{"compound": "symmetric Σ9 (221)[1-10] tilt boundary with Ta-for-Al substitution in NiAl (CsCl prototype)", "system": "solute coverage 1.35 atoms/nm²", "method": "PBEsol + Landauer transport", "remark": "the same calculation in r2SCAN missed its lab check on pure metals' clean boundaries; a lower structure may exist; may not be converged", "increase in resistance-area product over the clean boundary [fΩ m²]": 0.050, "Sharvin-corrected specific resistance [fΩ m²]": 1.11, "electron reflection coefficient R (mean) [%]": 54.2, "areal Landauer conductance [×10¹⁵ S/m²]": 0.4870}
{"compound": "Mn impurity at the fcc Rh Σ9 (114)[1-10] symmetric tilt GB", "system": "substitutional solute on the Rh site, 0.82 atoms nm⁻²", "method": "LDA + Landauer transport", "remark": "the same calculation in r2SCAN missed its lab check on pure metals' clean boundaries; what a magnetic solute adds depends strongly on the functional; may not be converged", "increase in resistance-area product over the clean boundary [fΩ m²]": 0.036, "Sharvin-corrected specific resistance [fΩ m²]": 0.453, "electron reflection coefficient R (mean) [%]": 51.7, "areal Landauer conductance [×10¹⁵ S/m²]": 1.140}
{"compound": "nickel-containing Σ = 3 (110) twist boundary in body-centred cubic Mo", "system": "substitutional solute on the Mo site, 1.19 atoms nm⁻²", "method": "PBEsol + Landauer transport", "remark": "the same calculation in r2SCAN missed its lab check on pure metals' clean boundaries; may not be converged", "increase in resistance-area product over the clean boundary [fΩ m²]": 0.041, "Sharvin-corrected specific resistance [fΩ m²]": 0.783, "electron reflection coefficient R (mean) [%]": 48.4, "areal Landauer conductance [×10¹⁵ S/m²]": 0.6180}
{"compound": "θ-CuAl2 (112)[1-10] STGB containing Ni substituted for Al", "system": "solute coverage 1.21 atoms/nm²", "method": "PBEsol + Landauer transport", "remark": "the same calculation in r2SCAN missed its lab check on pure metals' clean boundaries; may include another fault beside the boundary; a lower structure may exist; may not be converged", "increase in resistance-area product over the clean boundary [fΩ m²]": 0.091, "Sharvin-corrected specific resistance [fΩ m²]": 0.606, "electron reflection coefficient R (mean) [%]": 38.4, "areal Landauer conductance [×10¹⁵ S/m²]": 0.6331}
{"compound": "Ru at the Σ17 (410)[001] symmetric tilt grain boundary in fcc Cu", "system": "substitutional solute on the Cu site, 1.26 atoms nm⁻²", "method": "LDA + Landauer transport", "remark": "the same calculation in r2SCAN missed its lab check on pure metals' clean boundaries; what a magnetic solute adds depends strongly on the functional; the functionals differ on the solute's moment; may not be converged; its magnetic state is unsure", "increase in resistance-area product over the clean boundary [fΩ m²]": 0.176, "Sharvin-corrected specific resistance [fΩ m²]": 0.301, "electron reflection coefficient R (mean) [%]": 25.5, "areal Landauer conductance [×10¹⁵ S/m²]": 0.8486}
{"compound": "molybdenum at a coherent Σ3 (111)[1-10] twin boundary in face-centered cubic iridium", "system": "substitutional solute on the Ir site, 1.3 atoms nm⁻²", "method": "r2SCAN + Landauer transport", "remark": "this method missed its lab check on pure metals' clean boundaries; may not be converged", "increase in resistance-area product over the clean boundary [fΩ m²]": 0.0652, "Sharvin-corrected specific resistance [fΩ m²]": 0.163, "electron reflection coefficient R (mean) [%]": 23.6, "areal Landauer conductance [×10¹⁵ S/m²]": 1.446}
{"compound": "Ni at the (11-23)[1-100] symmetric tilt boundary in hexagonal close-packed Ru", "system": "substitutional solute on the Ru site, 3.63 atoms nm⁻²", "method": "LAK + Landauer transport", "remark": "the same calculation in r2SCAN missed its lab check on pure metals' clean boundaries; the solute changed the boundary's structure; may not be converged", "increase in resistance-area product over the clean boundary [fΩ m²]": -0.034, "Sharvin-corrected specific resistance [fΩ m²]": 0.623, "electron reflection coefficient R (mean) [%]": 52.1, "areal Landauer conductance [×10¹⁵ S/m²]": 0.8366}
{"compound": "Si at the symmetric Σ5 (310)[001] tilt GB in W (bcc)", "system": "interstitial solute, areal density 6.3 nm⁻²", "method": "LAK + Landauer transport", "remark": "the same calculation in r2SCAN missed its lab check on pure metals' clean boundaries; the solute changed the boundary's structure; may not be converged", "increase in resistance-area product over the clean boundary [fΩ m²]": 0.58, "Sharvin-corrected specific resistance [fΩ m²]": 1.86, "electron reflection coefficient R (mean) [%]": 58.8, "areal Landauer conductance [×10¹⁵ S/m²]": 0.3156}
{"compound": "Al substituting for Si at the (111) twin boundary in MnP-type NiSi", "system": "2.63 solute atoms per nm²", "method": "r2SCAN + Landauer transport", "remark": "this method missed its lab check on pure metals' clean boundaries; the solute hardly binds there; the solute's site lies off the boundary plane; may not be converged", "increase in resistance-area product over the clean boundary [fΩ m²]": 0.010, "Sharvin-corrected specific resistance [fΩ m²]": 1.56, "electron reflection coefficient R (mean) [%]": 48.8, "areal Landauer conductance [×10¹⁵ S/m²]": 0.3131}
{"compound": "Mo_Al substitution at the Σ3 (111)[1-10] STGB in CsCl-type RuAl", "system": "solute coverage 6.49 atoms/nm²", "method": "r2SCAN + Landauer transport", "remark": "this method missed its lab check on pure metals' clean boundaries; the solute hardly binds there; the solute's site lies off the boundary plane; may not be converged", "increase in resistance-area product over the clean boundary [fΩ m²]": 1.12, "Sharvin-corrected specific resistance [fΩ m²]": 2.62, "electron reflection coefficient R (mean) [%]": 78.4, "areal Landauer conductance [×10¹⁵ S/m²]": 0.2993}